Simulation summary

At the HSE06 on r²SCAN+rVV10 geometries level, polar o-ZrO2 with 6.25% of the cations replaced by In and 1.56% of the O sites left vacant as compensation ((111) layer under equibiaxial strain of -2%, one Zr30In2O63 special quasi-random cell, domain-wall-free switching with interchange of spacer and polar sublayers) shows a calculated bandgap energy (at the transition state) of 5.10 eV.
According to r²SCAN on r²SCAN+rVV10 geometries, a surface O atom (bonded to 2 Zr, and to Zr of the adsorbate; 0.3 Å below the adsorbate-free surface's top heavy atom; one of 2 alike) beside the adsorbed product of the step O-H* + (O)2Zr(C5H5)(NMe2)* → (O)3Zr(C5H5)* + HNMe2 (earlier: ZrCp(NMe2)3 binds at O-H and loses NMe2 as HNMe2, then the grafted group loses NMe2 as HNMe2 to another O-H) on hydroxylated (-111) surface of monoclinic ZrO2 with 4.5 bridging OH groups per nm² (coverage = 0.75/nm2) (remark: the product may have lower forms) has a Bader charge on O in the ground state of -1.30 e, a q_Bader(O) with the core hole (hole charge included) of -0.80 e and an initial-state O 1s CLS range over like atoms (max − min) of 0.25 eV.
According to r²SCAN, an In atom (with a share of the trapped electrons; neighbours O at 2.13, 2.20, 2.22 and 2.37 Å; nearest metal In at 2.88 Å; 4.44 Å from the defect) at interstitial H (charge -1; as a hydroxyl; nearest metals In at 2.5 Å, Ga at 2.7 Å, In at 2.8 Å, In at 2.8 Å and In at 3.1 Å) in amorphous In-Ga-O with In:Ga = 3:1 (remark: such values missed their lab check, which had only other elements; a learned potential made the glass; metals trap two of the electrons, and in HSE06 such forms are almost never as stable as charge +1; the sign means little, as η is near 1) has a quadrupole coupling constant C_Q of ¹¹⁵In of 211 MHz and a quadrupolar asymmetry parameter ηQ of 0.90.
At the r²SCAN level, a defect pair of magnesium replacing hafnium and scandium replacing hafnium in monoclinic HfO2 (No. 14) (most stable configuration of each charge state) (remark: the supercell may bias an open shell's anisotropy; not checked against measurements) shows a lowest principal elastic dipole moment at charge 0 (positive sign: defect expands the lattice) of -5.3 eV, a P2 (q = 0), elastic dipole tensor eigenvalue with P1 ≤ P2 ≤ P3 (positive for expansion) of -0.5 eV and a largest eigenvalue of the defect force-dipole tensor at charge 0 (positive when the defect expands the lattice) of 6.0 eV.
At the r²SCAN level, VAl3 (No. 139) (D0_22 structure) shows a Bader charge of Al on the site beside 4 V and 8 Al of 0.13 e, a q_Bader(Al) on the Al site with 8 Al and 4 V nearest neighbours of -0.04 e and a net Bader charge of V on the site with 12 Al nearest neighbors of -0.05 e.
According to optB88-vdW//rev-vdW-DF2, the reaction SiH3CH3* → CH3* + SiH3* on Si-terminated NbSi2(10-12) precovered with 7.8 CH3O per nm² (surface cell area 1.53 nm²) (remark: the same calculation in rev-vdW-DF2 missed its lab check on clean surfaces' barriers; the surface itself rearranges; an adsorbed state may be short-lived; the layer rearranges into a higher form than its reference, and a lower one may exist; only an estimate, as no saddle converged) has a forward barrier Ea,fwd, referenced to the adsorbed reactant of 2.47 eV.
At the RPBE on rescaled r²SCAN geometries level, (111) cleavage through a layer of substitutional La on Ir sites in Ir (No. 225) (La areal density 3.91 nm⁻², i.e. 1 per 4 in-plane primitive cells, uncharged cell, interlayer spacing 2.22 Å at the cut) (remark: not checked against measurements; may be of another magnetic state) shows a relaxed work of separation W_sep (both surfaces combined) of 1.843 J/m^2.
At the r²SCAN+rVV10 level, the reaction O-InMe2* + N2O → O-InMe(OMe)* + N2 (oxidant's insertion; following O-H* + InMe3 → O-InMe2* + CH4; the grafted In is bonded to one O and one OH of the surface) on hydroxylated In2O3(111) surface of the bixbyite phase, with 3.4 bridging OH per nm² (1.78 nm² supercell) shows a TS bond length of the new In-O bond of 2.26 Å, a TS bond length of the new C-O bond of 2.27 Å, a saddle-point distance R(In···C) of the bond broken in the reaction of 2.38 Å, a saddle-point distance R(O···N) of the bond broken in the reaction of 1.49 Å and a lower bound on the magnitude of the TS imaginary frequency of 720 1/cm.
At the transition-state theory on rev-vdW-DF2//r²SCAN+rVV10 level, the ligand transfer F* + Hacac → acac* + HF, which hands acac to a top Si atom (originally bonded to 3 N and 1 F) on β-Si3N4(0001) with 6.0 F and 6.0 NH per nm² (1.50 nm² cell) (remark: r2SCAN+rVV10 missed its lab check on barriers) shows a log10 of the first-order rate constant in s⁻¹ for reaction of the adsorbed reactant at 150 °C of -9.5, a log10 of the first-order rate constant in s⁻¹ for reaction of the adsorbed reactant at 250 °C of -5.2 and a log10 of the first-order rate constant in s⁻¹ for reaction of the adsorbed reactant at 350 °C of -2.4.
At the RPBE//r²SCAN+rVV10 level, the etch step *TiCl + HF(g) → *TiCl-F + H (on 1 O) (HF splitting its H-F bond) on chlorinated rutile TiO2(110), with 2.6 terminal Cl and 2.6 bridging Cl per nm² (1.15 nm² cell) (remark: not checked against measurements; a barrierless path may exist; a higher saddle may lie on the way; includes the strain of a crowded layer; other bonds change too; sensitive to the slab's thickness; the product isn't quite the equation's; the saddle covers only a later part of the step; the saddle covers only part of the step; the saddle may be that of another motion) shows a reverse barrier of 0.47 eV.
At the rev-vdW-DF2 level, the band of the rock of CH3 bonded to Sn (the higher in wavenumber of 2 such; 2 modes per cell) at the reacting site after the step O-SnMe3* + H2O → O-SnMe2(OH)* + CH4 (earlier: SnMe4 binds at O-H and loses Me as CH4) on amorphous InGaZnO4 with 6.9 OH per nm² (1.2 nm² cell) (remark: not checked against measurements; one small patch, and a learned potential made the glass; the product may have lower forms) shows an IR band intensity per simulation cell (electric field along the surface normal) of 20 km/mol.
At the r²SCAN on r²SCAN+rVV10 geometries level, intact adsorbed trimethyl(pyrrolidino)silane on bare Cu(111) (coverage 0.67 per nm²) shows a surface work function in the presence of the adsorbate of 3.89 eV.
According to HSE, the hydrogen interstitial in ZrSiO4 (No. 141) (total magnetic moment 1 μB for q = 0 and 0 μB for q = -1, metastable configuration at q = 0) (remark: one charge is never the lowest (negative U)) has a (-/0) defect level above the top of the valence band of 3.35 eV and a (-/0) defect level below the bottom of the conduction band of 3.11 eV.
At the HSE06 on r²SCAN geometries level, an O atom (bonded to 1 In and 3 Ga; 2.57 Å from the defect) at an O vacancy (charge 0; the missing O was bonded to 1 In and 2 Ga; nearest metals Ga at 1.2 Å, In at 2.2 Å, Ga at 2.6 Å, Ga at 2.8 Å and Ga at 3.5 Å) in amorphous In-Ga oxide (In:Ga = 1:2) (remark: such values missed their lab check; a learned potential made the glass) shows an oxygen-17 quadrupolar coupling C_Q of 2.61 MHz.
According to rev-vdW-DF2, Hf(HBr)(NH2)Br3 adsorbed on Hf/N-terminated HfN(100) has an intra-adsorbate Hf–N bond length of 2.20 Å and an intra-adsorbate N–H bond length of 1.03 Å.
At the ωB97M-V/SMD//B3LYP-D4 level, the attack of aqueous OH⁻ on the SiGe cluster model Si(OH)3-Si(SiH3)2GeH3 with cleavage of the Si–Si bond (3 additional explicit H₂O, etchant at 1 mol L⁻¹, associative reaction path) (remark: this method missed its lab check; in ωB97M-V/SMD it lies below a neighboring minimum, so is no barrier from that side) shows a free energy of the second transition state (Si–Si bond breaking) with respect to the isolated reactants at 25 °C of -0.9 kJ/mol.
At the LAK on r²SCAN geometries level, an In atom (bonded to 6 O; 3.02 Å from the defect) at an O vacancy (charge 0; the missing O was bonded to 1 In and 2 Ga; nearest metals Ga at 1.5 Å, In at 2.1 Å, Ga at 2.1 Å, In at 3.0 Å and In at 3.5 Å) in amorphous In-Ga-O with In:Ga = 2:1 (remark: such values missed their lab check, which had only other elements; a learned potential made the glass) shows a quadrupole coupling constant C_Q of ¹¹⁵In of -217 MHz.
At the rev-vdW-DF2 level, an ordered monolayer of the sulfonic acid C8H18O3S (R-SO3H → RSO3* + ½ H2, R = octyl) on pristine Rh(111) (3.22 molecules/nm², 1 per cell) (remark: this kind of calculation missed its lab check; such changes were mostly too negative) shows a WF shift vs. uncoated substrate of -2.25 eV.
According to GGA-PBEsol, a free-standing (111) slab, 0.68 nm thick, of Pt (No. 225) (3 atomic planes, ordered array of 7.5 F adatoms per nm² on the upper surface) (remark: this method missed its lab check on elements' work functions) has a (Φ_top + Φ_bottom)/2 of 6.36 eV.
According to HSE06+D3(BJ)//r²SCAN+rVV10, Al_6 cluster on 1L-MoTe2 (unreacted with the surface) (remark: the same calculation in r2SCAN+rVV10 missed its lab check) has an energy of the non-flat (heaped or upright) geometry referenced to the flat-lying geometry of -0.40 eV.
At the r²SCAN level, a Zn atom (bonded to 5 O; to 4 O without the defect; 3.19 Å from the defect) at interstitial H (charge -1; as a hydroxyl; nearest metals Ga at 2.3 Å, Zn at 2.4 Å, Ga at 2.6 Å, Ga at 3.1 Å and Zn at 3.2 Å) in amorphous Ga-Zn-O with Ga:Zn = 5:1 (remark: such values missed their lab check; a learned potential made the glass; metals trap two of the electrons) shows a C_Q (e²qQ/h) of ⁶⁷Zn of 13.3 MHz and a quadrupolar asymmetry parameter ηQ of 0.67.
According to PBEsol ΔSCF on r²SCAN+rVV10 geometries, an O atom (bonded to C and Si; O-C 1.44 Å, O-Si 1.61 Å; one of 2 alike) of intact adsorbed Si(OEt)4 on pristine Al(111) (coverage = 0.91/nm2) (remark: not checked against measurements; the hole is probably overscreened in this small cell) has a core-level O 1s binding-energy shift (relative to O bonded to C and Si in gaseous Si(OEt)4, after adding the adsorbate-free surface's work function) of 0.03 eV.
According to RPBE//r²SCAN+rVV10, initially bare GaAs(110), after adsorbing 17.7 O per nm² (1.35 nm² cell) (remark: a rebuilt layer, which a real surface needn't reach; r2SCAN+rVV10 missed its lab check on level shifts) has a shift of the vacuum level from the unmodified surface, relative to the potential deep in the slab of 0.24 eV.
At the r²SCAN on r²SCAN+rVV10 geometries level, a free-standing (101) film of 6 cation layers cut from rutile (P42/mnm) GeO2 (2×1 cell, with 5 HF taken up on each face per 46 Å² cell) (remark: not checked against measurements) shows a specific surface energy (mean of both faces, relative to the crystal and free HF at 0 K) of -1.01 J/m^2, a total energy referenced to the bulk P42/mnm rutile phase and isolated HF molecules (T = 0 K) of -242.8 meV per cation and an average adsorption energy E_ads per HF molecule, referenced to the clean slab (negative if favourable) of -1.619 eV.